Calculated properties

r2SCAN on rescaled PBEsol geometries predicts that (0001) cleavage through a layer of substitutional Ir on Co sites in Co in P6₃/mmc (Ir areal density 4.78 nm⁻², i.e. 1 per 4 in-plane primitive cells, uncharged cell, interlayer spacing 1.98 Å at the cut) (remark: not checked against measurements) has a change in the rigid work of separation per Ir atom (from the pure crystal's) of -0.22 eV, a peak traction (in rigid separation, estimated at PBEsol's peak opening) of 33.4 GPa and a relative change in the peak traction (from the pure crystal's, estimated at PBEsol's peak opening) of -3.7 %.